Q: What does rev-vdW-DF2 give for chd adsorbed on Ru(0001) precovered with 9.8 O per nm² (1.02 nm² cell, chd: 1,3-cyclohexadiene) (remark: the layer rearranges into a higher form than its reference, and a lower one may exist)?
A: The net Bader charge of the adsorbate is 0.00 e, the adsorbate-induced work function change is -1.00 eV and the highest-frequency harmonic mode of the adsorbate is 3053 cm⁻¹.

Q: What does r2SCAN+rVV10//rev-vdW-DF2 give for CH3CH2C(O)CHCHC* → CH3CHC(O)CHCHC* + H* on Rh(211) (remark: not checked against measurements; the slab's lower magnetic state isn't used)?
A: The reaction energy with each species adsorbed separately is -0.28 eV.

Q: What does ωB97M(2)//PBE0-D3(BJ) give for the gas-phase reaction Si(NH2)3(NMe2) → Si(NH2)3 + NMe2 (remark: not checked against measurements)?
A: The BDE at 298 K is 424.1 kJ mol⁻¹.

Q: What does r2SCAN + transition-state theory with r2SCAN vibrations give for a Si vacancy in titanium disilicide (Fddd) (a < b < c) (remark: this method missed its lab check on diffusion in compounds)?
A: The log₁₀ of the defect's own diffusivity parallel to b (cm²/s, not multiplied by defect concentration) at 300 °C is -5.5.

Task: estimate the r2SCAN meta-GGA result for Zr(i) migration in zinc-blende SiGe (an ordered alloy, path: the lowest for long-range travel, charge +1) (remark: a change of spin could lower the barrier; not checked against measurements).
Answer: Em(ΔV/V0 = -1.5%, hydrostatic strain) 2.403 eV, Em(ΔV/V0 = +1.5%, hydrostatic strain) 2.243 eV, minimum hopping barrier among orientations at ε_biaxial = -2% in the (001) plane 2.397 eV, minimum hopping barrier among orientations at ε_biaxial = +2% in the (001) plane 2.086 eV, migration energy at -1% strain under uniaxial stress along [110], most favorable orientation 2.293 eV and migration energy at +1% strain under uniaxial stress along [110], most favorable orientation 2.230 eV

Q: What does transition-state theory on HSE06-D3(BJ)//r2SCAN+rVV10 give for the reaction C3H9OSi* + H2 → C3H10OSi + H* at a full inhibitor layer of (dimethylamino)trimethylsilane (bound by SiMe3(NMe2) + H* → SiC3H9* + C2H7N; 3.0 per nm²) on hydroxylated m-ZrO2(-111) with 4.5 × 10¹⁴ bridging OH/cm² (surface cell area 1.33 nm², p = 10 Pa) (remark: r2SCAN+rVV10 missed its lab check on layers' densities and losses)?
A: The −kB d ln k_des/d(1/T) of the gaseous product at 250 °C is 1.15 eV and the log10 of the first-order rate constant for desorption of the gaseous product in s⁻¹ at 250 °C is 6.9.

Q: What does PBE0-D4//rev-vdW-DF2 give for the sublimation Zn2(C11H17)2(s) → Zn2(C11H17)2(g) (C11H17 has SMILES CCc1c(C)c(C)[c-](C)c1C) (molecular crystal, space group P-1, 2 formula units per primitive cell) (remark: the same calculation in rev-vdW-DF2 missed its lab check on differences between like compounds)?
A: The static energy of sublimation ΔE_sub, phonons and molecular vibrations excluded is 122.1 kJ mol⁻¹, the ΔH_sub(298 K) estimated as ΔE_static − 2RT is 117.2 kJ mol⁻¹ and the D4 dispersion contribution to the static sublimation energy is 147.5 kJ mol⁻¹.

Task: estimate the PBE0-D3(BJ)//ωB97X-D3(BJ) result for the electron-induced dipolar dissociation of gaseous CrCl3 into Cl⁻ and CrCl2⁺ (remark: not checked against measurements).
Answer: 0 K thermochemical threshold energy 9.10 eV

Task: estimate the rev-vdW-DF2 result for Zn in place of one Al atom 5.3 Å below the Al-terminated Al3Ta(110) surface.
Answer: signed vertical distance of Zn above the clean slab's top atoms -5.36 Å, Δr(Zn) relative to the lattice site 0.02 Å, shortest Zn–Al distance 2.67 Å, shortest Zn–Ta distance 2.88 Å, Bader effective charge of Zn -0.63 e and max. host atom displacement 0.06 Å

Task: estimate the scalar-relativistic MP2 result for a pair of neutral F and Ru atoms in vacuum (lowest state found, impact parameter b = 0, vs. Ecm) (remark: not checked against measurements).
Answer: apsis of the collision at 1000 eV 0.4612 Å and apsis of the collision at 3000 eV 0.3014 Å

Task: estimate the RPBE result for C at the coherent interface of Rh(111) with Ru(0001) (one solute atom per 0.75 nm², matched at 1:1 surface cells, rotated by 0°, Ru strained by -0.6% and -0.6%) (remark: the same calculation in r2SCAN missed its lab check; an idealized interface, with no sites tried inside the Ru; the conductor would break within itself first).
Answer: Rice-Wang embrittlement energy per solute atom, signed negative for embrittlers and positive for cohesion enhancers, solute ending up on the Ru fracture surface -0.78 eV

Task: estimate the optB88-vdW//rev-vdW-DF2 result for iridium acetylacetonate Ir(acac)3 on iridium (111) precovered with silicon at 15.5 atoms/nm² (1.61 nm² cell, acac: acetylacetonate) (remark: the same calculation in rev-vdW-DF2 missed its lab check on clean surfaces).
Answer: energy of adsorption (negative = exothermic) -0.88 eV

Q: What does CCSD(T)//PBE0-D3(BJ) give for the gas-phase reaction TaCl5 + H2O → TaCl4(OH) + HCl (remark: not checked against measurements; the barrier from the reactants' complex may be much higher)?
A: The HTS − ΣH(separated reactants) at 298 K, one step is 6.6 kJ mol⁻¹.

Task: estimate the r2SCAN+rVV10 result for the reaction BuSH → SBu* + H* (by S-H scission, opening one of the surface's Si-Si bonds; BuSH = butanethiol) on Si(110) at 1 ML H coverage (one H on every top-layer Si) (surface cell area 1.25 nm²).
Answer: dTS(H–Si) of the bond formed in the reaction 2.61 Å, dTS(S–Si) of the bond formed in the reaction 2.26 Å, dTS(S–H) of the bond cleaved in the reaction 1.37 Å, Si-Si distance at the transition state, for a bond that the reaction breaks 3.41 Å and lower bound on ν_imag of the transition state 97 cm⁻¹

Q: What does r2SCAN meta-GGA give for a Ge dangling bond back-bonded to three Ge atoms near the GeO2/Ge(001) interface (0.9 Å into the Ge from interface 1, total charge +1, reaction: Ge-H + H in a bond of the channel → bare Ge + H2) (remark: one path at one site in one model; an end point may not be fully relaxed; more than one step, with one saddle converged; the reactants have a lower arrangement; a lower spin state wasn't relaxed; not checked against measurements)?
A: The forward barrier height is 1.01 eV.

Task: estimate the rev-vdW-DF2//r2SCAN+rVV10 result for the reaction [C6H13S]* + HfCl4 → Cl* + [C6H13S]HfCl3 at a full inhibitor layer of hexanethiol (bound by HexSH → C6H13S* + ½ H2; 6.1 per nm²) on clean W(110) surface (surface cell area 1.48 nm²) (remark: not checked against measurements; a higher saddle may lie on the way; an unconfirmed saddle).
Answer: energy of the transition state with respect to the separated reactants 2.25 eV and activation barrier from the adsorbed state 2.45 eV

Q: What does LAK on r2SCAN geometries give for a Ga atom (bonded to 4 O; 3.12 Å from the defect) at an O vacancy holding two H (charge 0; as two H on metals; the missing O was bonded to 2 In and 1 Ga; nearest metals Ga at 1.9 Å, In at 2.1 Å, In at 2.2 Å, Ga at 3.6 Å and In at 3.7 Å) in amorphous In-Ga oxide (In:Ga = 1:1) (remark: such values missed their lab check; a learned potential made the glass)?
A: The C_Q(⁷¹Ga) is -5.7 MHz.

Q: What does transition-state theory on optB88-vdW//r2SCAN+rVV10 give for MoCl5 adsorbed on a full inhibitor layer of (dimethylamino)trimethylsilane (bound by SiMe3(NMe2) + H* → SiC3H9* + C2H7N; 2.8 per nm²), less one molecule per cell, on Cu2O(100) with a bridging OH density of 5.6 nm⁻², as a model of the native oxide on Cu (surface cell area 1.43 nm²) (remark: not checked against measurements; with estimated vibrations)?
A: The Arrhenius activation energy of molecular desorption at 400 °C is 1.81 eV, the common logarithm of k_des in s⁻¹ for the molecularly adsorbed species leaving intact at 250 °C is -0.8, the common logarithm of k_des in s⁻¹ for the molecularly adsorbed species leaving intact at 400 °C is 3.1 and the common logarithm of k_des in s⁻¹ for the molecularly adsorbed species leaving intact at 550 °C is 5.5.

Q: What does ωB97X-D3(BJ) give for gaseous SnMe3(OSiMe3)⁺ (doublet, cation of: trimethyl(trimethylsiloxo)tin)?
A: The Hirshfeld spin population on the trimethylsiloxo ligand is 1.

Q: What does r2SCAN+rVV10 give for a parallel bilayer of MoSe2 with its upper layer shifted 5/12 of the cell's long diagonal from AbA AbA stacking (under a vertical pressure of 1 GPa, sites lettered from the bottom, anions in capitals, AbA BcB is at 1/3) (remark: not checked against measurements)?
A: The generalised stacking-fault enthalpy measured from the AbA BcB registry is 12.10 meV per unit cell, the perpendicular distance between facing atomic planes of neighbouring layers is 3.186 Å and the out-of-plane potential difference (top minus bottom, in vacuum) is -40.4 mV.

Q: What does transition-state theory with Eckart tunneling on r2SCAN-D4//ωB97X-D3(BJ) give for the gas-phase ligand-exchange reaction SiCl4 + SiH(CH3)3 → SiHCl3 + SiCl(CH3)3 (remark: not checked against measurements)?
A: The log10 of the bimolecular rate constant in cm³/(molecule·s) at 100 °C (high-pressure limit) is -36.7, the log10 of the bimolecular rate constant in cm³/(molecule·s) at 200 °C (high-pressure limit) is -32.0, the log10 of the bimolecular rate constant in cm³/(molecule·s) at 300 °C (high-pressure limit) is -28.8 and the log10 of the bimolecular rate constant in cm³/(molecule·s) at 400 °C (high-pressure limit) is -26.6.

Q: What does scalar-relativistic PBE0 give for a pair of neutral Li and Os atoms in vacuum (lowest electronic state obtained, classical binary collision, repulsive part of the potential only, energy in the centre-of-mass frame) (remark: not checked against measurements)?
A: The momentum-transfer cross section at 100 eV is 2.07 Å², the momentum-transfer cross section at 300 eV is 1.14 Å², the momentum-transfer cross section at 1000 eV is 0.523 Å² and the momentum-transfer cross section at 3000 eV is 0.222 Å².

Q: What does rev-vdW-DF2 give for (CH3)3CNH2 adsorbed on the (110) facet of tetragonal-phase MoSi2 terminated by molybdenum and silicon?
A: The ZPE change on adsorption is 0.06 eV, the net Bader charge of the adsorbate is 0.04 e, the ΔΦ upon adsorption (1 adsorbate per 1.25 nm²) is -0.79 eV and the highest-frequency harmonic mode of the adsorbate is 3370 cm⁻¹.

Q: What does CCSD(T)//ωB97X-D3(BJ) give for gaseous BCl3(NCMe) (name: (acetonitrile)trichloroboron) (remark: not checked against measurements)?
A: The vertical IP is 10.24 eV, the adiabatic ionization potential is 9.72 eV, the adiabatic electron affinity Eea is 1.28 eV and the vertical detachment energy of the anion is 2.85 eV.

Q: What does LAK on r2SCAN geometries give for indium-doped 3C-SiC (F-43m) with [In_C] = 7.6×10²⁰ cm⁻³ (1.56% of that sublattice) (periodic neutral impurities, r2SCAN lattice of the undoped host, spin-orbit coupling neglected) (remark: not checked against measurements)?
A: The theoretical mean energy of the minority-spin In p level in the gap (above the valence band edge) is 1.79 eV, the theoretical bottom of the minority-spin In p level in the gap (above the valence band edge) is 1.44 eV, the theoretical top of the minority-spin In p level in the gap (above the valence band edge) is 2.07 eV, the filling of the minority-spin In p level in the gap is 67 % and the share on In of the minority-spin In p level in the gap is 31 %.

Q: What does r2SCAN meta-GGA give for C incorporated on the O sublattice in alpha-quartz silicon(IV) oxide (P3221) (remark: this charge state isn't settled)?
A: The distance between C and its nearest neighbor Si in the -2 charge state is 1.75 Å and the displacement of C from the lattice site in charge state -2 is 0.47 Å.

Q: What does PBEsol ΔSCF on r2SCAN+rVV10 geometries give for a surface Ti atom (bonded to 5 N, and to N of the adsorbate; 0.1 Å below the adsorbate-free surface's top heavy atom) beside intact adsorbed Zr(NMe2)4 on pristine TiN (100) facet (surface coverage 0.86 nm⁻²) (remark: its lab check passed, but had no case like this; its calibration, in a metal, may not carry over)?
A: The Ti 2p3/2 core-level binding energy relative to EF (calibrated against one experimental peak) is 454.66 eV.

Q: What does rev-vdW-DF2//r2SCAN+rVV10 give for the reaction SiPh(OMe)3 → SiPh(OMe)2* + OMe* (SiPh(OMe)3 = trimethoxy(phenyl)silane) on clean Mo(110) surface (surface cell area 1.12 nm²) (remark: r2SCAN+rVV10 missed its lab check on barriers; crowded by its periodic images)?
A: The activation barrier from the adsorbed state is 0.44 eV and the energy of the transition state with respect to the separated reactants is -3.55 eV.

Q: What does r2SCAN-D4//ωB97X-D3(BJ) give for the vapor-phase conversion of NiCl2 into NiH(SiH3)Cl2 via SiH4 oxidative addition (remark: the same calculation in ωB97M-V missed its lab check on transition metals' reaction enthalpies; spin-contaminated; a species has a lower, rearranged form; a species is a high-lying singlet, not what would really form)?
A: The ΔH_rxn at 298 K is 122.4 kJ mol⁻¹.

Q: What does PBE0-D3(BJ) give for the gas-phase reaction In(OtBu)3 → In(OH)(OtBu)2 + Me2C=CH2?
A: The absolute wavenumber of the transition state's imaginary normal mode is 1760 cm⁻¹, the transition-state C-H bond length (bond being broken) is 1.354 Å, the transition-state O-C bond length (bond being broken) is 1.973 Å and the length of the incipient O-H bond at the first-order saddle point is 1.262 Å.

Task: estimate the HISS result for an O vacancy near the interface of amorphous HfO2 on amorphous InGa3Zn2O8 (5.0 Å into the amorphous InGa3Zn2O8 from interface 2, at a site bonded to 2 Ga + 1 In) (remark: one site in one model; one charge is only metastable; the glass itself may hold the carrier; a nearby site is lower; a lower state of another sort isn't counted; includes a wider rearrangement of the stack; not converged with the cell's size; a lower structure may be missing; the same calculation in HSE06 missed its lab check).
Answer: +2/0 trap level above the valence band edge of amorphous InGa3Zn2O8 3.90 eV

Task: estimate the r2SCAN on r2SCAN+rVV10 geometries result for a surface Si atom (bonded to H, 3 Co and 3 Si, and to Si of the adsorbate; 0.1 Å below the adsorbate-free surface's top heavy atom) beside reacted Si2H6 (split into SiH3 (on Co) and SiH3 (on Co and Si)) on bare CoSi2(111), ending in a Si-Co-Si trilayer (coverage 0.91 per nm²) (remark: other products may be lower).
Answer: ground-state Bader charge of Si 0.85 e and Bader charge of Si with the core hole (hole charge included) -0.18 e